Simulation summary

monoclinic CaY$_{2}$HfTe$_{6}$ (C2/m) was studied in r2SCAN+rVV10, where its ρ equals 5.79 g/cm3, its E$_{hull}$ (compound itself excluded from the hull) equals 43 meV per atom and its cohesive energy equals 4.74 eV per atom.
Within r2SCAN meta-GGA, orthorhombic ZnAl$_{2}$SiN$_{4}$ (Pmc2$_{1}$) is found to have a ρ of 4.09 g/cm3, an E$_{hull}$ (compound itself excluded from the hull) of 7 meV per atom and a cohesive energy of 5.36 eV per atom.
Within r2SCAN+rVV10, cubic TiO$_{2}$ (Pm-3m) is found to have a ρ of 3.28 g/cm3, an E$_{hull}$ (compound itself excluded from the hull) of 102 meV per atom and a cohesive energy of 6.82 eV per atom. Experiment gives TiO2 (rutile, P42/mnm) a cohesive energy of 6.63 eV per atom. Experiment gives TiO2 (α) a density of 4.14 g/cm³.
double perovskite Sr$_{2}$AlSbO$_{6}$ was studied in r2SCAN meta-GGA, where its ρ equals 5.94 g/cm3, its E$_{hull}$ (compound itself excluded from the hull) equals -28 meV per atom and its cohesive energy equals 5.46 eV per atom.
rhombohedral Na$_{2}$BiNbO$_{6}$ (R3) was studied in SCAN, where its ρ equals 5.48 g/cm3.
Within r2SCAN meta-GGA, CuAg5B10O18 (P21) is found to have a ρ of 4.87 g/cm3, an E$_{hull}$ (compound itself excluded from the hull) of 36 meV per atom and a cohesive energy of 5.81 eV per atom.
Na2Li4Au3Sn3 (P3m1) was studied in r2SCAN+rVV10, where its ρ equals 7.70 g/cm3, its cohesive energy equals 3.00 eV per atom and its density of states at the Fermi level equals 0.288 per eV per atom.
tetragonal ordered Hf$_{0.25}$Ti$_{0.75}$N (I4/mmm) was studied in r2SCAN meta-GGA, where its ρ equals 7.77 g/cm3, its E$_{hull}$ (compound itself excluded from the hull) equals 33 meV per atom, its cohesive energy equals 6.85 eV per atom and its density of states at the Fermi level equals 0.41 per eV per atom.
Within r2SCAN+rVV10, orthorhombic Ag$_{2}$SnTeSe$_{2}$ (Cmc2$_{1}$) (no spin) is found to have a ρ of 5.89 g/cm3 and a cohesive energy of 3.15 eV per atom.
Hf3Rh2Bi2 (I4/mmm) was studied in r2SCAN meta-GGA, where its ρ equals 12.19 g/cm3, its E$_{hull}$ (compound itself excluded from the hull) equals 90 meV per atom, its cohesive energy equals 5.50 eV per atom and its density of states at the Fermi level equals 0.57 per eV per atom.
Zr12CdTlC6Te4 (Amm2) was studied in r2SCAN meta-GGA, where its ρ equals 7.56 g/cm3, its E$_{hull}$ (compound itself excluded from the hull) equals 32 meV per atom, its cohesive energy equals 6.16 eV per atom and its density of states at the Fermi level equals 0.34 per eV per atom.
trigonal ThTe$_{2}$ (P-3m1) was studied in r2SCAN+D4, where its ρ equals 6.63 g/cm3 and its E$_{hull}$ (compound itself excluded from the hull) equals 56 meV per atom.
Within r2SCAN meta-GGA, trigonal Y$_{2}$AgGaO$_{5}$ (P31m) is found to have a ρ of 5.68 g/cm3, an E$_{hull}$ (compound itself excluded from the hull) of 27 meV per atom and a cohesive energy of 5.89 eV per atom.
Within r2SCAN meta-GGA, tetragonal ordered BeTe$_{0.75}$Se$_{0.25}$ (I-42m) is found to have a ρ of 4.88 g/cm3, an E$_{hull}$ (compound itself excluded from the hull) of 22 meV per atom and a cohesive energy of 3.63 eV per atom.
orthorhombic LiTi$_{2}$V$_{3}$O$_{12}$ (Cmcm) was studied in DFT (PBEsol), where its ρ equals 3.34 g/cm3 and its E$_{hull}$ (compound itself excluded from the hull) equals 38 meV per atom.
Within r2SCAN meta-GGA, spinel CdGa$_{2}$O$_{4}$ is found to have a ρ of 6.57 g/cm3, an E$_{hull}$ (compound itself excluded from the hull) of -12 meV per atom and a cohesive energy of 4.45 eV per atom. In experiments on it, the density is 6.62 g/cm³ (spinel, X-ray density).
Within r2SCAN meta-GGA, hexagonal Zn (P6$_{3}$/mmc) is found to have a ρ of 7.40 g/cm3, an E$_{hull}$ (compound itself excluded from the hull) of 9 meV per atom, a cohesive energy of 1.46 eV per atom and a density of states at the Fermi level of 0.19 per eV per atom. As measured, Zn (distorted hcp, P63/mmc) has a density of 7.13 g/cm³. As measured, Zn (hcp, P63/mmc) has a cohesive energy of 130.5 kJ/mol (atomization enthalpy at 298 K).
Within r2SCAN+rVV10, monoclinic HgSn$_{9}$Se$_{18}$ (C2/m) is found to have a ρ of 5.92 g/cm3, an E$_{hull}$ (compound itself excluded from the hull) of 25 meV per atom, a cohesive energy of 3.28 eV per atom and a density of states at the Fermi level of 0.19 per eV per atom.
rhombohedral Lu$_{12}$V$_{8}$C$_{19}$ (R-3m) was studied in r2SCAN meta-GGA, where its ρ equals 9.45 g/cm3, its E$_{hull}$ (compound itself excluded from the hull) equals 10 meV per atom, its cohesive energy equals 6.56 eV per atom and its density of states at the Fermi level equals 0.30 per eV per atom.
Within r2SCAN meta-GGA, TiV2W4Hg (P4/nmm) is found to have a ρ of 14.26 g/cm3, an E$_{hull}$ (compound itself excluded from the hull) of 42 meV per atom, a cohesive energy of 5.86 eV per atom and a density of states at the Fermi level of 0.54 per eV per atom.
NaGdSi2N4 (I-4) was studied in r2SCAN meta-GGA, where its ρ equals 5.18 g/cm3, its E$_{hull}$ (compound itself excluded from the hull) equals 42 meV per atom and its cohesive energy equals 5.51 eV per atom.
Within r2SCAN meta-GGA, CaTa2O6 (Amm2) is found to have a ρ of 6.85 g/cm3 and a cohesive energy of 7.13 eV per atom.
Within r2SCAN meta-GGA, tetragonal TiMo$_{2}$P (I-42m) is found to have a ρ of 7.65 g/cm3, an E$_{hull}$ (compound itself excluded from the hull) of 156 meV per atom, a cohesive energy of 5.42 eV per atom and a density of states at the Fermi level of 0.77 per eV per atom.
monoclinic LaYO$_{2}$(O$_{2}$) (P2$_{1}$/m) was studied in r2SCAN meta-GGA, where its ρ equals 5.71 g/cm3, its E$_{hull}$ (compound itself excluded from the hull) equals 25 meV per atom and its cohesive energy equals 6.38 eV per atom.
Within r2SCAN+U, KNaMo3O10 (Pnma) is found to have a ρ of 3.95 g/cm3 and an E$_{hull}$ (compound itself excluded from the hull) of 27 meV per atom.
Within B3LYP, rhombohedral YPt$_{7}$O$_{15}$F (R3) is found to have a ρ of 11.09 g/cm3 and an E$_{hull}$ (compound itself excluded from the hull) of 227 meV per atom.
rhombohedral TiGeO$_{3}$ (R-3) was studied in r2SCAN+U, where its ρ equals 3.84 g/cm3 and its E$_{hull}$ (compound itself excluded from the hull) equals 98 meV per atom.
Ti4AlO2 (P63/mmc) was studied in r2SCAN meta-GGA, where its ρ equals 4.75 g/cm3, its E$_{hull}$ (compound itself excluded from the hull) equals 32 meV per atom, its cohesive energy equals 5.77 eV per atom and its density of states at the Fermi level equals 0.32 per eV per atom.
Within r2SCAN meta-GGA, tetragonal Ru$_{2}$Ga$_{2}$Al (I4/mmm) is found to have a ρ of 8.94 g/cm3, a cohesive energy of 4.87 eV per atom and a density of states at the Fermi level of 0.342 per eV per atom.
Within r2SCAN+rVV10, orthorhombic ZnAl$_{4}$As$_{2}$Se$_{4}$ (C222) is found to have a ρ of 4.12 g/cm3, an E$_{hull}$ (compound itself excluded from the hull) of 13 meV per atom and a cohesive energy of 3.88 eV per atom.
tetragonal Mo$_{2}$Si (I4/mcm) was studied in r2SCAN meta-GGA, where its ρ equals 8.44 g/cm3, its E$_{hull}$ (compound itself excluded from the hull) equals 61 meV per atom, its cohesive energy equals 5.62 eV per atom and its density of states at the Fermi level equals 0.72 per eV per atom.
beta-SnB$_{4}$O$_{7}$ was studied in r2SCAN meta-GGA, where its ρ equals 4.44 g/cm3, its E$_{hull}$ (compound itself excluded from the hull) equals -1 meV per atom and its cohesive energy equals 6.36 eV per atom. Experimentally, it has a density of 4.44 g/cm³ (β, calculated from X-ray cell).